Computed values

At the DFT (r2SCAN) level, monoclinic Sr2ZnGa3 (Cm, #8) shows a minimum Zn–Ga interatomic distance of 2.66 Å, a dNN(Ga–Ga) of 2.70 Å and a minimum Sr–Ga interatomic distance of 3.17 Å.

According to DFT (r2SCAN), monoclinic Sr2Mg2Zn (C2/c, #15) has a minimum Mg–Zn interatomic distance of 2.86 Å and a minimum Sr–Zn interatomic distance of 3.41 Å.

At the DFT (r2SCAN) level, In11S16 (P-4m2) shows a minimum In–S interatomic distance of 2.48 Å.

At the DFT (r2SCAN) level, orthorhombic Cu8SiSe6 (Pmn21, #31) shows a minimum Si–Se interatomic distance of 2.23 Å and a minimum Cu–Se interatomic distance of 2.36 Å.

According to DFT (r2SCAN), tetragonal Ca2Pt3InGa4 (P-4m2, #115) has a minimum Pt–Ga interatomic distance of 2.46 Å, a minimum In–Ga interatomic distance of 2.66 Å and a minimum Ca–Ga interatomic distance of 3.23 Å.

According to DFT (r2SCAN), hexagonal La3IrIn3Sn2 (P-62m, #189) has a minimum Ir–In interatomic distance of 2.91 Å, a minimum La–Ir interatomic distance of 3.02 Å and a minimum In–Sn interatomic distance of 3.08 Å.

At the r2SCAN+rVV10 level, monoclinic C12H8CoN4O2 (P21/c, #14) shows a minimum C–H interatomic distance of 1.08 Å, a minimum C–O interatomic distance of 1.28 Å, a minimum C–N interatomic distance of 1.32 Å, a dNN(C–C) of 1.38 Å and a minimum Co–O interatomic distance of 2.05 Å.

According to DFT (r2SCAN), tetragonal Sc2SbO2 (I4/mmm, #139) has a minimum Sc–O interatomic distance of 2.07 Å and a minimum Sc–Sb interatomic distance of 3.34 Å.

At the r2SCAN+rVV10 level, rhombohedral Sr2AsI (R-3m, #166) shows a minimum Sr–As interatomic distance of 3.07 Å and a minimum Sr–I interatomic distance of 3.53 Å.

At the DFT (r2SCAN) level, PtZnGa (P4/nmm) shows a minimum Pt–Ga interatomic distance of 2.53 Å and a minimum Pt–Zn interatomic distance of 2.60 Å.

According to DFT (r2SCAN), tetragonal La2MnRh3Ge4 (P-4m2, #115) has a minimum Rh–Ge interatomic distance of 2.48 Å, a minimum Mn–Ge interatomic distance of 2.57 Å and a minimum La–Ge interatomic distance of 3.27 Å.

At the DFT (r2SCAN) level, tetragonal Ti3Ni2Pd (P4/mmm, #123) shows a minimum Ti–Ni interatomic distance of 2.51 Å and a minimum Ti–Pd interatomic distance of 2.78 Å.

At the r2SCAN+rVV10 level, tetragonal RaHI (P4/nmm, #129) shows a minimum Ra–H interatomic distance of 2.80 Å and a minimum H–I interatomic distance of 3.61 Å.

According to DFT (r2SCAN), Ca2NiCu2 (Immm) has a dNN(Cu–Cu) of 2.43 Å, a minimum Ni–Cu interatomic distance of 2.47 Å and a minimum Ca–Ni interatomic distance of 3.01 Å.

According to DFT (r2SCAN), tetragonal Nb2V (I4/mmm, #139) has a minimum Nb–V interatomic distance of 2.77 Å.

According to r2SCAN+rVV10, orthorhombic C17H14O3 (Cmc21, #36) has a minimum C–H interatomic distance of 1.08 Å, a minimum C–O interatomic distance of 1.22 Å and a dNN(C–C) of 1.38 Å.

At the DFT (r2SCAN) level, tetragonal Cs4Cd3F10 (I4/mmm, #139) shows a minimum Cd–F interatomic distance of 2.21 Å and a minimum Cs–F interatomic distance of 2.98 Å.

According to DFT (r2SCAN), SrLaCuRuO6 (Pc) has a minimum Cu–O interatomic distance of 1.94 Å, a minimum Ru–O interatomic distance of 1.95 Å, a minimum La–O interatomic distance of 2.43 Å and a minimum Sr–O interatomic distance of 2.51 Å.

At the r2SCAN+rVV10 level, monoclinic Cs3Sm2BiTe6 (C2/m, #12) shows a minimum Bi–Te interatomic distance of 3.16 Å, a minimum Sm–Te interatomic distance of 3.16 Å and a minimum Cs–Te interatomic distance of 3.78 Å.

At the r2SCAN+rVV10 level, monoclinic Ba2AsN2 (C2/m, #12) shows a dNN(N–N) of 1.18 Å, a minimum Ba–N interatomic distance of 2.95 Å and a minimum Ba–As interatomic distance of 3.23 Å.

At the r2SCAN+U level, Ba3Mn2IrO9 (R-3m) shows a minimum Mn–O interatomic distance of 1.92 Å, a minimum Ir–O interatomic distance of 2.00 Å and a minimum Ba–O interatomic distance of 2.84 Å.

According to DFT (r2SCAN), hexagonal Hf3Ni2Zn3 (P-62m, #189) has a minimum Hf–Ni interatomic distance of 2.62 Å and a minimum Ni–Zn interatomic distance of 2.64 Å.

According to r2SCAN+rVV10, Ba8PN3Br4 (R-3m) has a minimum Ba–N interatomic distance of 2.82 Å, a minimum Ba–P interatomic distance of 3.04 Å and a minimum Ba–Br interatomic distance of 3.33 Å.

According to DFT (r2SCAN), orthorhombic Mn2FePt5 (Cmmm, #65) has a minimum Fe–Pt interatomic distance of 2.61 Å and a minimum Mn–Pt interatomic distance of 2.71 Å.

According to DFT (r2SCAN), orthorhombic neodymium gallate has a minimum Ga–O interatomic distance of 1.98 Å and a minimum Nd–O interatomic distance of 2.36 Å.

At the DFT (r2SCAN) level, monoclinic ScAu4In (C2/m, #12) shows a dNN(Au–Au) of 2.86 Å, a minimum Sc–Au interatomic distance of 2.86 Å and a minimum Au–In interatomic distance of 2.91 Å.

At the DFT (r2SCAN) level, Na2Cu2NpSe4 (C2/m) shows a minimum Cu–Se interatomic distance of 2.44 Å, a minimum Np–Se interatomic distance of 2.83 Å and a minimum Na–Se interatomic distance of 3.01 Å.

At the r2SCAN+rVV10 level, orthorhombic TlAuUS3 (Cmcm, #63) shows a minimum Au–S interatomic distance of 2.35 Å, a minimum U–S interatomic distance of 2.70 Å and a minimum Tl–S interatomic distance of 3.15 Å.

According to r2SCAN+rVV10, monoclinic Cs2In2Bi2O (C2/m, #12) has a minimum In–O interatomic distance of 2.10 Å, a minimum In–Bi interatomic distance of 2.96 Å and a minimum Cs–O interatomic distance of 3.26 Å.

At the DFT (r2SCAN) level, cubic ZnPuF6 (Fm-3m, #225) shows a minimum Zn–F interatomic distance of 2.01 Å and a minimum Pu–F interatomic distance of 2.15 Å.

At the DFT (r2SCAN) level, monoclinic MgH2P2O7 (C2/c, #15) shows a minimum H–O interatomic distance of 1.01 Å, a minimum P–O interatomic distance of 1.48 Å and a minimum Mg–O interatomic distance of 1.98 Å.

At the r2SCAN+rVV10 level, monoclinic Na3Ba2PaSe6 (C2/m, #12) shows a minimum Pa–Se interatomic distance of 2.78 Å, a minimum Na–Se interatomic distance of 2.98 Å and a minimum Ba–Se interatomic distance of 3.20 Å.